First-principles data

Calculations on MoCSi [No. 107] (under biaxial strain of +0.8% in the (001) plane) with GGA-PBE yield a DOS near E$_F$ (about ±0.2 eV) of 0.525 states/eV per atom, a Fermi-surface average of v$_F$ of 4.252 10⁵ m/s, an energy difference ΔE with respect to the unstrained lattice of 1.500 meV per atom and a half-trace of the in-plane stress tensor (compression negative) of 2.275 GPa.
Calculations on L10 NiCo with r²SCAN yield a DOS near E$_F$ (about ±0.2 eV) of 0.691 states/eV per atom, a Fermi-surface average of v$_F$ of 4.575 10⁵ m/s, a DOS spin polarization near E$_F$ of -63.54 %, a VRH shear modulus G of 91.91 GPa, a polycrystalline Young's modulus (Hill) of 242.4 GPa and a C$_{11}$ of 452.8 GPa. When NiCo (fcc, Fm-3m) is measured, the shear modulus is 69.6 GPa and the Young's modulus is 183.4 GPa (tensile test).
Calculations on ordered Ir$_2$Ge$_{0.5}$Si$_{0.5}$ [No. 187] with DFT-LDA yield a DOS near E$_F$ (about ±0.2 eV) of 0.517 states/eV per atom.
With r²SCAN, we obtain for ordered Hf$_{0.5}$Zr$_{0.5}$N [No. 123] a DOS near E$_F$ (about ±0.2 eV) of 0.301 states/eV per atom.
Calculations on vanadium carbide [No. 187] (+2% biaxial (0001) strain at constant perpendicular cell length) with DFT-LDA yield a DOS near E$_F$ (about ±0.2 eV) of 1.165 states/eV per atom, a Fermi-surface average of v$_F$ of 2.389 10⁵ m/s and a maximum local spin moment of 0.000 μ_B.
With GGA-PBE, we obtain for Ni$_2$Pd$_2$GeSi$_3$ [No. 6] a DOS near E$_F$ (about ±0.2 eV) of 0.299 states/eV per atom.
Calculations on Ga$_4$N$_2$PAs [No. 44] with r²SCAN+D3(BJ) (remark: doubtful) yield a DOS near E$_F$ (about ±0.2 eV) of 0.074 states/eV per atom.
Calculations on TaTiPb$_2$O$_6$ [No. 123] (+1.6% strain along [110], no Poisson relaxation) with DFT-LDA yield a DOS near E$_F$ (about ±0.2 eV) of 0.277 states/eV per atom, an energy difference ΔE with respect to the unstrained lattice of 2.894 meV per atom and a stress along the uniaxial loading direction (positive for tension) of 4.627 GPa.
With PBE+U, we obtain for a sheet of WReO6 (remark: doubtful) a DOS near E$_F$ (about ±0.2 eV) of 0.254 states/eV per atom.
With DFT-LDA, we obtain for MoPt2-type Ni$_2$V ([100] axis strained uniaxially by -1%) a DOS near E$_F$ (about ±0.2 eV) of 0.800 states/eV per atom and a Fermi-surface average of v$_F$ of 3.760 10⁵ m/s.
With GGA-PBEsol, we obtain for Ni$_4$HCl [No. 2] (keeping the V$_4$HCl lattice) a DOS near E$_F$ (about ±0.2 eV) of 1.340 states/eV per atom, a DOS spin polarization near E$_F$ of -74.09 % and a maximum local spin moment of 0.724 μ_B.
Calculations on rubidium graphite [No. 191] (under biaxial strain of -1.5% in the (0001) plane) with GGA-PBEsol (remark: doubtful) yield a DOS near E$_F$ (about ±0.2 eV) of 0.233 states/eV per atom.